Calculated properties

r2SCAN+rVV10//rev-vdW-DF2 predicts that RuO3* dissociation to RuO2* + O* at the (10-15) surface of ruthenium (remark: the same calculation in rev-vdW-DF2 missed its lab check; the barrier may be too low, as DFT didn't follow the whole path) has an activation energy from the adsorbed reactant of 0.15 eV and a transition-state energy relative to the gas-phase reactant of -6.87 eV.
rev-vdW-DF2 gives scission of surface-bound CCO into surface-bound CO and a carbon adatom on Mo(321) (remark: this method missed its lab check) an activation energy from the adsorbed reactant of 0.85 eV.